Computed values

[EAM (force field)] CoPtCu (I4mm): V/N = 12.3 Å³/atom
[r2SCAN] CrCo5Al4 (P4/mmm) (remark: doubtful: it includes the strain energy of another functional's geometry): formation energy per atom = -0.42 eV per atom
[PBEsol] Cs2Zn2STe2 (C2/m), (110) slab, 12.4 Å thick: computed direct band gap = 2.196 eV
[MACE-MPA-0 (machine-learned potential)] Sc3Se (I-4), (110) slab, 7.8 Å thick (remark: doubtful): surface energy γ = 1.04 J/m^2
[SG4] Rb2Ag4S3 (C2/m): computed HOMO-LUMO gap = 0.116 eV
[PBEsol] K2VBr6 (C2/m), (001) slab, 11.8 Å thick: density of states within about 0.2 eV of the Fermi energy = 0.708 states/eV per atom, spin polarisation of the electronic states near the Fermi level = 100 %, largest atomic spin magnetic moment = 1.051 Bohr magnetons
[PBEsol] Cu2CdGeSTe3 (Cm), (010) surface, 12.7 Å film: surface energy γ = 0.49 J/m^2
[BLYP] Fe5Al4Si (P4/mmm), (110) slab, 8.0 Å thick (remark: doubtful: it includes the strain energy of another functional's geometry): surface energy γ = 1.34 J/m^2
[r²SCAN+SOC] Sc2Se (P-3m1), neutral missing Sc atom, simulation box of 27 atoms: density of states within about 0.4 eV of the Fermi energy = 0.995 states/eV per atom
[optPBE-vdW] Rb2MgCl2Br2 (I4/mmm), (001) slab, 8.4 Å thick: electron affinity χ = 2.06 eV
[BEEF-vdW] A15 Mo3Si (Pm-3n): density of states within about 0.4 eV of the Fermi energy = 0.499 states/eV per atom
[HISS] SrMnF6 (R-3m), (11-20) slab, 10.7 Å thick: electron affinity χ = 5.80 eV
[PET-MAD-S 1.6 (machine-learned potential)] TaSn3S2Se6 (P3m1), neutral missing Se atom (site 1 of 6), 48 atoms per supercell, pure elements as reference (remark: doubtful: it includes the strain energy of another functional's geometry): defect formation energy = 2.09 eV
[LDA] Y2BiO2 (I4/mmm), substitutional Cr on the Bi site, 1 of 5 replaced: density of states within about 0.4 eV of the Fermi energy = 0.143 states/eV per atom, spin polarisation of the electronic states near the Fermi level = 28.96 %, total spin moment per cell = 3.996 Bohr magnetons, largest atomic spin magnetic moment = 3.772 Bohr magnetons
[rev-vdW-DF2] MgAsSe3 (R-3) (remark: doubtful): hole conductivity effective mass (directional harmonic mean) = 0.852 m_e
[rVV10] Li2HfCl6 (R-3), nanosheet, 3 layers thick: electron affinity χ = 4.08 eV
[HSE06] MnFe3B4 (Pmm2), neutral Mn-on-Fe antisite (site 2 of 3), 32-atom cell, from the pure elements (remark: doubtful: it includes the strain energy of another functional's geometry): defect formation energy = -0.13 eV
[LDA] Fe9O10 (P-1), neutral missing O atom (site 3 of 5), supercell of 38 atoms, under iron-rich conditions (remark: not the ground state; doubtful: it includes the strain energy of another functional's geometry): defect formation energy = 1.17 eV
[BLYP] orthorhombic MgGeN2 (Pna2_1), substitutional Ga on the Ge site, 1 of 8 replaced (remark: doubtful: the moment doesn't fit the electron count, so bands are partly filled on this k-mesh): total spin moment per cell = 0.803 Bohr magnetons, largest atomic spin magnetic moment = 0.154 Bohr magnetons
[HISS] IrNiCu4Ag (Cm): computed bandgap = 0.00 eV
[SevenNet-0 (machine-learned potential)] Ru2PtNi (R3m): formation energy per atom = 0.08 eV per atom
[PBEsol] HfPd2Au (P4/mmm), (110) slab, 7.3 Å thick: density of states within about 0.2 eV of the Fermi energy = 0.439 states/eV per atom
[MS-B86bl] NbSn (Cmcm): density of states within about 0.4 eV of the Fermi energy = 0.556 states/eV per atom
[LDA] TiMnS4 (P2/m), nanosheet, number of layers: 1: workfunction = 6.06 eV
[PBEsol] Y2PTe (Cmcm): computed bandgap = 0.00 eV
[mBEEF] CaY2AlO (P4/mmm): V/N = 21.6 Å³/atom
[SCAN+rVV10] CaAg2O4 (I4_1/a), substitutional Cu on the Ag site, 1 of 8 replaced (remark: doubtful: it includes the strain energy of another functional's geometry): substitution energy E_sub = -1.17 eV
[r2SCAN] WTi2C2Si (P63/mmc), Sb substituting for Si, 1 in 8: lattice parameter a = 3.093 angstrom, c-axis length = 17.57 angstrom, doped-site bond distance d_avg, averaged over the 6 nearest neighbours = 2.766 angstrom, ΔV/V (per-atom volumes) = 1.272 %
[HSE06+D3(BJ)] ZrTaS2Te2 (P3m1), substitutional vanadium on the Ta site, 1 of 4 replaced: substitution energy E_sub = -0.88 eV
[optPBE-vdW] Hf2ZnC (P63/mmc), P substituting for C, 1 in 8 (remark: doubtful: it includes the strain energy of another functional's geometry): substitution energy E_sub = 0.75 eV
[PBEsol] MgZr2Rh (P4mm): lowest optical-branch frequency at the BZ center (negative for an imaginary mode) = 128.7 cm^-1
[PBEsol] Ir2Co5 (C2/m), (001) slab, 16.8 Å thick: workfunction = 4.78 eV